Calculated properties

hydrogen interstitial near the interface of nitrided SiO2 on polar 4H-SiC surfaces, 1.0 Å into the 4H-SiC from interface 1, the Si face, (0001), of 4H-SiC against nitrided SiO2, bonded to 1 C + 1 Si at charge +1, bonded to 2 Si at charge -1 / HSE (remark: one site in one model; its depth differs with its charge; this method missed its lab check) / thermodynamic transition level ε(+1/-1) relative to the 4H-SiC valence band maximum: 1.96 eV / energy of the 4H-SiC CBM above the +1/-1 transition level: 1.17 eV / E(+1/-1) − EV, with EV of amorphous SiO2: 4.51 eV / CTL (+1/-1) depth below the a-SiO2 CBM: 2.96 eV